Simulation summary

At the BEEF-vdW level, a (110)-oriented surface of In2SbSe [P4/mmm] (8.9 Å film) (remark: doubtful: it includes the strain energy of another functional's geometry) shows a surface energy of 0.3 J m-2.
According to PET-OMat-S (machine-learned potential), Zn substituting for Mg (next to 6 Mg and 8 Sc) in Mg5Sc6Al [Cmmm] (1 in 15) has a substitution energy of -0.5 eV.
At the HSE06 level, SrNiAl2 [R-3m] (remark: doubtful: it includes the strain energy of another functional's geometry) shows an E_form of -0.4 eV per atom.
According to PBEsol, La3V2N6 [I4/mmm] has a near-Fermi-level density of states (DOS, window half-width ≈ 0.4 eV) of 0.235 states/eV per atom.
According to HSE06, CrGe2 [Pnma] has a calculated energy band gap of 0.0 eV.
According to r2SCAN+rVV10, a two-dimensional (2D) nanosheet of PtSe2 [R-3m] (5 layers) has an electron affinity (EA) of 4.8 eV.
At the LDA level, a (010)-oriented surface of CaZrO3 [Cmcm] (20.7 Å film) (remark: doubtful: it includes the strain energy of another functional's geometry) shows a surface energy of 1.6 J m-2.
According to LDA, a (10-10)-oriented surface of ZrNi2Sn [P63/mmc] (11.0 Å film) has an electron work function of 3.9 eV.
According to PBEsol, the (100) surface of Cu2Zn3 [Fdd2] (8.7 Å film) has a surface energy of 1.1 J m-2.
According to HSE06, a (001)-oriented surface of HfS2 [Fd-3m] (10.2 Å film) has a calculated energy band gap of 1.7 eV. Experiment gives bulk HfS2 (P-3m1) a band gap of 1.96 eV.
At the MGGAC level, CaWO4 [P2/c] shows a calculated lowest direct bandgap of 4.339 eV.
According to LDA, a (110)-oriented surface of TaMoNiAl [F-43m] (8.7 Å film) has an electron work function of 4.4 eV.
According to vdW-DF-cx, a (11-20)-oriented surface of NaAgCdSe2 [P3m1] (6.5 Å film) (remark: doubtful: it includes the strain energy of another functional's geometry) has a surface energy of 0.5 J m-2.
At the LDA level, a Sn atom occupying an In lattice site (Sn_In) (site 1 of 3) in In6GaSb7 [C2/m] (1 in 18) (remark: doubtful: it includes the strain energy of another functional's geometry) shows a substitution energy of 0.1 eV.
At the r2SCAN level, Zr substituting for Hf in Hf2Mo3Si [P63/mmc] (25% Zr) shows a near-Fermi-level density of states (DOS, window half-width ≈ 0.4 eV) of 0.682 states/eV per atom.
According to PBEsol, a (11-20)-oriented surface of CoPtNi3 [R3m] (6.4 Å film) has a surface energy of 2.4 J m-2.
According to MVS, IrAl3 [P63/mmc] has a near-Fermi-level density of states (DOS, window half-width ≈ 0.4 eV) of 0.159 states/eV per atom.
According to vdW-DF3-opt1, a (101)-oriented surface of Zr5AgIn4 [P4/mmm] (9.2 Å film) has an electron work function of 3.9 eV.
At the HISS+SOC level, V2MoFe [Fm-3m] shows a near-Fermi-level density of states (DOS, window half-width ≈ 0.2 eV) of 0.225 states/eV per atom.
At the r2SCAN level, YFe4P10Se2 [P1] (far pair) shows a calculated energy gap between occupied and unoccupied states of 0.000 eV.
At the r2SCAN+rVV10 level, a (110)-oriented surface of ZrIrGa2 [Cmcm] (7.7 Å film) shows a calculated energy band gap of 0.0 eV.
According to HSE06, a (110)-oriented surface of BaPtZn3 [Cmc21] (8.1 Å film) has an electron work function of 2.4 eV.
At the PBEsol level, a (100)-oriented surface of Hf4VN4 [I4/m] (3.4 Å film) shows a calculated energy band gap of 0.0 eV.
At the HSEsol level, SrEuMg2Bi4 [Cmcm] shows a maximum local spin moment of 6.997 μB.
According to r2SCAN, a Cd atom occupying a Ga lattice site (Cd_Ga) in InGaAlSb3 [P2] (1 in 4) has a cell length a of 6.286 Å, a b lattice parameter of 6.290 Å, a c lattice constant of 10.04 Å, an average distance from the dopant site to its 4 nearest neighbors of 2.794 Å and a volume change per atom of 1.256 %.
According to r2SCAN+D3(BJ), a neutral In vacancy (V_In) (10-fold site) in Sr2Ag3In6 [P31m] (33-atom cell, from the pure elements) (remark: doubtful: it includes the strain energy of another functional's geometry) has a formation enthalpy of 1.4 eV.
According to r2SCAN, a Cu atom occupying an Ag lattice site (Cu_Ag) in RhPtAg [P4/nmm] (25% Cu) has a near-Fermi-level density of states (DOS, window half-width ≈ 0.4 eV) of 0.894 states/eV per atom.
According to rMS-RPBEl, the neutral H interstitial (H_i) in Ra2YMoO6 [Fm-3m] (30-atom cell) has a near-Fermi-level density of states (DOS, window half-width ≈ 0.4 eV) of 0.339 states/eV per atom.
At the HSE06 level, a (100)-oriented surface of GdCuGa3 [I4mm] (6.1 Å film) shows a total magnetic moment per atom of 1.4 μB per atom.
According to PBEsol, Mn4FeAl5 [P4/mmm] has an aggregate shear-wave velocity V_S of 3.595 km s⁻¹ and a Debye temperature from elastic wave velocities of 514.9 K.
At the HSE06+D3(BJ) level, neutral S on the Pt site (S_Pt) in VPtS4 [C2/m] (36-atom cell, from the pure elements) (remark: doubtful: it includes the strain energy of another functional's geometry) shows a formation enthalpy of 2.0 eV.
At the vdW-DF-cx level, a neutral Ti vacancy (6-fold site) in Ti10CuSb5 [C2] (32-atom cell, from the pure elements) (remark: doubtful: it includes the strain energy of another functional's geometry) shows a formation enthalpy of 1.7 eV.